First-principles data

- Rb₄NaAgLi₂Te₄ (I4̄2m): PET-MAD-S 1.6 (machine-learned potential) volume 33.6 A^3/atom
- Sc5SiSe2S2 (C2/m): HSE06 volume 19.2 A^3/atom
- In4AlN5 (Cm): HSE06 volume 14.3 A^3/atom
- La5Sn2Ge (Pbam): PBEsol volume 31.6 A^3/atom
- Mg₂CdSe₃ (Cc): HSE06 volume 27.1 A^3/atom
- Ni₃CuAl₂ (P4/mmm): TM volume 11.4 A^3/atom
- Ge₃C (R3̄m): MACE-MPA-0 (machine-learned potential) volume 17.4 A^3/atom
- FeAlO₄ (I4₁md): PBEsol (remark: not the ground state) volume 8.9 A^3/atom
- Ti₂MoSb (P4/mmm): r2SCAN volume 17.3 A^3/atom
- LiAgCuTaTe₄ (P222): PET-OMat-S (machine-learned potential) volume 31.9 A^3/atom
- TiSn₃S₈ (P2/m): HSE06+D3 volume 22.5 A^3/atom
- Hg₂Zn₃Se₂Te₃ (R3m): PET-OMAD-S (machine-learned potential) volume 28.2 A^3/atom